We ran r2SCAN on monoclinic Cd$_{2}$OBrF (C2/m) and found that its electrons per atom (filled shells, Cd 4d) is 10, its band centre from the valence band top (filled shells, Cd 4d) is -6.55 eV, its electrons per atom (filled shells, O 2p) is 5.3, its band centre from the valence band top (filled shells, O 2p) is -1.17 eV, its electrons per atom (filled shells, Br 4p) is 5.6 and its band centre from the valence band top (filled shells, Br 4p) is -2.02 eV.

We ran r2SCAN on orthorhombic Ba$_{3}$Al$_{2}$Si$_{3}$ (Cmcm) and found that its electrons per atom (filled shells, Ba 5p) is 5.9, its band centre from the Fermi level (filled shells, Ba 5p) is -14.00 eV, its electrons per atom (filled shells, Al 3p) is 2.3, its band centre from the Fermi level (filled shells, Al 3p) is -3.73 eV, its electrons per atom (filled shells, Si 3p) is 3.6 and its band centre from the Fermi level (filled shells, Si 3p) is -2.13 eV.

When orthorhombic RbZnPuF$_{6}$ (Imma) is calculated with r2SCAN+U, the electrons per atom (filled shells, Rb 4p) is 6.0, the band centre from the valence band top (filled shells, Rb 4p) is -10.20 eV, the electrons per atom (filled shells, Zn 3d) is 10, the band centre from the valence band top (filled shells, Zn 3d) is -5.38 eV, the electrons per atom (filled shells, Pu 6d) is 0.9 and the band centre from the valence band top (filled shells, Pu 6d) is -5.79 eV.

We ran r2SCAN on La2NiPd (Amm2) and found that its electrons per atom (filled shells, La 5d) is 2.2, its band centre from the Fermi level (filled shells, La 5d) is -2.02 eV, its electrons per atom (filled shells, La 4f) is 0.2, its band centre from the Fermi level (filled shells, La 4f) is -1.84 eV, its electrons per atom (filled shells, Ni 3d) is 8.9 and its band centre from the Fermi level (filled shells, Ni 3d) is -1.63 eV.

When monoclinic PdPt$_{3}$Sb$_{2}$ (C2/m) is calculated with r2SCAN, the electrons per atom (filled shells, Pd 4d) is 9.4, the band centre from the Fermi level (filled shells, Pd 4d) is -3.06 eV, the electrons per atom (filled shells, Pt 5d) is 9.1, the band centre from the Fermi level (filled shells, Pt 5d) is -3.58 eV, the electrons per atom (filled shells, Sb 5s) is 1.6 and the band centre from the Fermi level (filled shells, Sb 5s) is -10.39 eV.

When La2NiRhBi4 (P-4m2) is calculated with r2SCAN+rVV10, the electrons per atom (filled shells, La 5d) is 2.2, the electrons per atom (filled shells, La 4f) is 0.2, the band centre from the Fermi level (filled shells, La 4f) is -1.65 eV, the electrons per atom (filled shells, Ni 3d) is 9.0, the band centre from the Fermi level (filled shells, Ni 3d) is -1.57 eV and the electrons per atom (filled shells, Rh 4d) is 8.5.

When orthorhombic Cu$_{2}$HgSnS$_{4}$ (Pmn2$_{1}$) is calculated with r2SCAN, the electrons per atom (filled shells, Sn 5p) is 2.0, the electrons per atom (filled shells, S 3p) is 4.8 and the band centre from the Fermi level (filled shells, S 3p) is -4.08 eV.

When orthorhombic Y$_{2}$Au$_{2}$Sn$_{3}$ (Cmcm) is calculated with r2SCAN, the electrons per atom (filled shells, Sn 5p) is 2.8 and the band centre from the Fermi level (filled shells, Sn 5p) is -2.91 eV.

When tetragonal LaZn$_{2}$In$_{2}$ (I4/mmm) is calculated with r2SCAN, the electrons per atom (filled shells, In 5s) is 1.2, the band centre from the Fermi level (filled shells, In 5s) is -5.77 eV, the electrons per atom (filled shells, In 5p) is 2.6 and the band centre from the Fermi level (filled shells, In 5p) is -2.94 eV.

We ran r2SCAN+U on BaLa3Cr3TiO12 (Pmmm) and found that its electrons per atom (filled shells, Cr 3d) is 4.1, its band centre from the valence band top (filled shells, Cr 3d) is -2.45 eV, its electrons per atom (filled shells, Ti 3d) is 1.9, its band centre from the valence band top (filled shells, Ti 3d) is -4.43 eV, its electrons per atom (filled shells, O 2p) is 5.0 and its band centre from the valence band top (filled shells, O 2p) is -3.36 eV.

When orthorhombic ZnMnTiS$_{4}$ (Imma) is calculated with r2SCAN, the electrons per atom (filled shells, Zn 3d) is 10, the band centre from the Fermi level (filled shells, Zn 3d) is -7.40 eV, the electrons per atom (filled shells, Mn 3d) is 5.3, the band centre from the Fermi level (filled shells, Mn 3d) is -3.21 eV, the electrons per atom (filled shells, Ti 3d) is 2.6 and the band centre from the Fermi level (filled shells, Ti 3d) is -3.47 eV.

When C4H12Cu3Mo2N2O10 (P-1) is calculated with r2SCAN+U+rVV10, the electrons per atom (filled shells, Mo 4d) is 3.4, the band centre from the valence band top (filled shells, Mo 4d) is -5.00 eV, the electrons per atom (filled shells, C 2p) is 2.9, the band centre from the valence band top (filled shells, C 2p) is -5.61 eV, the electrons per atom (filled shells, O 2p) is 4.9 and the band centre from the valence band top (filled shells, O 2p) is -3.74 eV.

We ran r2SCAN on tetragonal HfNbAu (P4/nmm) and found that its electrons per atom (filled shells, Hf 5d) is 3.0, its band centre from the Fermi level (filled shells, Hf 5d) is -2.28 eV, its electrons per atom (filled shells, Nb 4d) is 4.3, its band centre from the Fermi level (filled shells, Nb 4d) is -1.60 eV, its electrons per atom (filled shells, Au 5d) is 9.5 and its band centre from the Fermi level (filled shells, Au 5d) is -5.36 eV.

We ran r2SCAN on tetragonal La$_{2}$PtZn$_{3}$Ga$_{4}$ (P$\bar{4}$m2) and found that its electrons per atom (filled shells, La 5d) is 2.3, its band centre from the Fermi level (filled shells, La 5d) is -2.29 eV, its electrons per atom (filled shells, La 4f) is 0.2, its band centre from the Fermi level (filled shells, La 4f) is -1.68 eV, its electrons per atom (filled shells, Pt 5d) is 9.0 and its band centre from the Fermi level (filled shells, Pt 5d) is -3.30 eV.

We ran r2SCAN on Sr3EuIrO6 (R-3c) and found that its electrons per atom (filled shells, O 2p) is 5.1 and its band centre from the valence band top (filled shells, O 2p) is -3.49 eV.

When TlLaO (P4/nmm) is calculated with r2SCAN, the electrons per atom (filled shells, La 4f) is 0.2, the band centre from the Fermi level (filled shells, La 4f) is -3.74 eV, the electrons per atom (filled shells, O 2p) is 4.6 and the band centre from the Fermi level (filled shells, O 2p) is -4.74 eV.